Simulation summary

chlorinated α-Al2O3(0001) slab with a terminal Cl density of 5.1 nm⁻² and a bridging OH density of 5.1 nm⁻², surface Al atom (bonded to 3 O, and to N of the adsorbate; 2.2 Å below the adsorbate-free surface's top heavy atom) beside the adsorbed product of the step O-H* + SiH(NMe2)3 → O-SiH(NMe2)2* + HNMe2, coverage 0.73 per nm² by r2SCAN ΔSCF on r2SCAN+rVV10 geometries (remark: its lab check passed, but had no case like this; the product may have lower forms) → aluminum 2p3/2 core-electron binding energy shift (ΔCEBE) from the same level in the substrate -0.07 eV, initial-state contribution to the substrate-referenced aluminum 2p3/2 binding-energy shift -0.19 eV, final-state relaxation term in BE(Al 2p3/2) − BE(substrate Al 2p3/2) 0.12 eV